- tetragonal ZnY2 (space group P4/mmm, tetragonal): DFT-LDA average DOS within approximately ±0.2 eV of the Fermi level 1.127 states/eV per atom
- tetragonal CaOs2As2 (space group I4/mmm, tetragonal): r2SCAN meta-GGA average DOS within approximately ±0.2 eV of the Fermi level 0.290 states/eV per atom, isotropically averaged Drude plasma energy 3.599 eV, basal-plane Drude plasma energy ħω_p 3.161 eV, c-axis Drude plasma frequency 4.345 eV, ρ × λ (directional average) 21.83 10⁻¹⁶ Ω m², bulk resistivity × MFP, basal plane 28.42 10⁻¹⁶ Ω m²
- hexagonal LaPtAs (space group P-6m2, hexagonal): PBEsol+SOC average DOS within approximately ±0.2 eV of the Fermi level 0.382 states/eV per atom, mean carrier speed at the Fermi energy 3.548 10⁵ m/s
- IrCu2Al4 (space group Cmmm): DFT (PBEsol) average DOS within approximately ±0.2 eV of the Fermi level 0.246 states/eV per atom, shear modulus (VRH average) 90.18 GPa, Hill-averaged Young's modulus 224.6 GPa, ν (Hill average) 0.245, longitudinal acoustic velocity (polycrystalline average) 6.136 km/s, polycrystalline transverse sound velocity 3.566 km/s
- tetragonal VRuPt2 (space group P4/mmm, tetragonal): DFT (PBEsol) average DOS within approximately ±0.2 eV of the Fermi level 0.937 states/eV per atom, mean carrier speed at the Fermi energy 3.388 10⁵ m/s, degree of spin polarisation around EF 30.09 %, shear modulus (VRH average) 170.6 GPa, Hill-averaged Young's modulus 429.5 GPa, elastic constant C11 465.4 GPa
- Ge2STe3 (space group Cm), +0.8% biaxial strain in the (001) plane: rVV10 (remark: doubtful: a label or description may not fit the structure that was computed) average DOS within approximately ±0.2 eV of the Fermi level 0.412 states/eV per atom, strain energy 0.603 meV atom⁻¹, direction-averaged in-plane stress σip (positive for tension) 0.378 GPa
- trigonal YHfZr (space group P3m1, trigonal): DFT-LDA average DOS within approximately ±0.2 eV of the Fermi level 1.455 states/eV per atom, mean carrier speed at the Fermi energy 3.091 10⁵ m/s
- orthorhombic ordered Ba0.5Sr0.5Au2 (space group Immm, orthorhombic): HSE06 hybrid DFT average DOS within approximately ±0.2 eV of the Fermi level 0.269 states/eV per atom
- tetragonal MoFe2AlN (space group P4/mmm, tetragonal): r2SCAN+SOC average DOS within approximately ±0.2 eV of the Fermi level 0.433 states/eV per atom, max. atomic spin moment ms 2.276 Bohr magnetons, maximum on-site orbital magnetic moment (absolute value) 0.048 Bohr magnetons
- monoclinic InAl2NAs2 (space group Cm, monoclinic), under 4 GPa pressure: DFT-LDA average DOS within approximately ±0.2 eV of the Fermi level 0.084 states/eV per atom
- monoclinic SnMoS4 (space group Cm, monoclinic): rVV10 average DOS within approximately ±0.2 eV of the Fermi level 0.353 states/eV per atom
- ScTi3N4 (space group Cmmm): r2SCAN meta-GGA average DOS within approximately ±0.2 eV of the Fermi level 0.382 states/eV per atom
- MgSc2Ag (space group Fm-3m), on the lattice of MgY2Ag: r2SCAN meta-GGA average DOS within approximately ±0.2 eV of the Fermi level 1.030 states/eV per atom, mean carrier speed at the Fermi energy 3.510 10⁵ m/s, isotropically averaged Drude plasma energy 4.126 eV, ρ × λ (directional average) 12.37 10⁻¹⁶ Ω m²
- orthorhombic HfTaTi2N4 (space group Cmmm, orthorhombic), in the unit cell of HfZrTi2N4: DFT (PBEsol) average DOS within approximately ±0.2 eV of the Fermi level 0.437 states/eV per atom
- AlB2-type MgB2, +1.5% [11-20] uniaxial strain: DFT-LDA average DOS within approximately ±0.2 eV of the Fermi level 0.233 states/eV per atom, mean carrier speed at the Fermi energy 8.381 10⁵ m/s, strain energy 2.799 meV atom⁻¹, stress along the uniaxial loading direction (positive for tension) 6.390 GPa
- BaPdSnSi2 (space group I4mm), on the lattice of BaPdGeSi2: HSE06 hybrid DFT average DOS within approximately ±0.2 eV of the Fermi level 0.274 states/eV per atom